First-principles data

Calculations on S$_\text{As}$–V$_\text{Ga}$ in zinc-blende gallium(III) arsenide (N↑ − N↓ equivalent to 2 μB at q = 0 and 1 μB at q = -1) with DFT-HSE06 (remark: the spin is unsure; such values missed their lab check) yield an energy of the effective phonon mode at charge 0, 1D configuration coordinate for the 0/-1 transition of 11 meV, a relaxation energy in charge state -1, from the equilibrium geometry of charge state 0 of 0.17 eV, a Huang-Rhys parameter for charge state -1, from the relaxed geometry of charge state 0 of 13, an energy of the effective phonon mode at charge -1, 1D configuration coordinate for the 0/-1 transition of 12 meV and a 0 K emission peak width (FWHM) for capture of a CBM electron by the 0 charge state of 0.11 eV.

With DFT-HSE06, we obtain for C$_\text{Si}$–Hf$_\text{Si}$ in β-silicon nitride (total spin moment of 1 μB in the +1 charge state and 0 μB in the 0 charge state, with a metastable structure in the +1 charge state) (remark: such values missed their lab check) an energy of the effective phonon mode at charge +1, 1D configuration coordinate for the +1/0 transition of 31 meV, a relaxation energy in charge state 0, from the equilibrium geometry of charge state +1 of 0.91 eV, a Huang-Rhys parameter for charge state 0, from the relaxed geometry of charge state +1 of 22, an energy of the effective phonon mode at charge 0, 1D configuration coordinate for the +1/0 transition of 35 meV and a 0 K emission peak width (FWHM) for capture of a CBM electron by the +1 charge state of 0.54 eV.

Calculations on a vacancy of Ti in anatase TiO2 in I41/amd (net spin 1 μB at charge -3 and 0 μB at charge -4) with DFT-r2SCAN (remark: one charge is never the lowest (negative U); such values missed their lab check) yield an energy of the effective phonon mode at charge -3, 1D configuration coordinate for the -3/-4 transition of 39 meV, a relaxation energy in charge state -4, from the equilibrium geometry of charge state -3 of 1.29 eV, a Huang-Rhys parameter for charge state -4, from the relaxed geometry of charge state -3 of 24, an energy of the effective phonon mode at charge -4, 1D configuration coordinate for the -3/-4 transition of 50 meV and a 0 K emission peak width (FWHM) for capture of a CBM electron by the -3 charge state of 0.65 eV.

With DFT-r2SCAN, we obtain for N$_\text{O}$–V$_\text{O}$ in β-gallium(III) oxide (first O site 4-coordinate by Ga, mean 2.01 Å, second O site 4-coordinate by Ga, mean 2.01 Å, spin-only moments 1 μB (charge +2) and 0 μB (charge +1), charge +2 in a higher-lying local minimum) (remark: such values missed their lab check) an energy of the effective phonon mode at charge +2, 1D configuration coordinate for the +2/+1 transition of 29 meV, a relaxation energy in charge state +1, from the equilibrium geometry of charge state +2 of 1.46 eV, a Huang-Rhys parameter for charge state +1, from the relaxed geometry of charge state +2 of 32, an energy of the effective phonon mode at charge +1, 1D configuration coordinate for the +2/+1 transition of 41 meV and a 0 K emission peak width (FWHM) for capture of a CBM electron by the +2 charge state of 0.56 eV.